| formula | symmetry | system | functional | result |
|---|---|---|---|---|
| Cu3InSe4 | I-42m, No. 121 | (100) facet, 8.4 Å thick film | r²SCAN+D4 | density of electronic states g(E) within roughly 0.2 eV on either side of the Fermi level 0.618 states/eV per atom |
| Ru2PtAg | R3m, No. 160 | (11-20) facet, 6.8 Å thick film | HSE06 | calculated bandgap energy 0.00 eV |